Simulation summary

gaseous Cu(MeCp), name: (methylcyclopentadienyl)copper
functional: ωB97M-V//ωB97X-D3(BJ)
remark: not checked against measurements
adiabatic electron affinity: 0.71 eV

gaseous LaCl2(NMe3), name: dichloro(trimethylamine)lanthanum
functional: ωB97M-V//ωB97X-D3(BJ)
remark: not checked against measurements; a ground state's spin is unsure
adiabatic electron affinity: 0.59 eV